Simulation summary

Al3Ru2 (space group I4/mmm, #139)
functional: HISS
theoretical band gap: 0.00 eV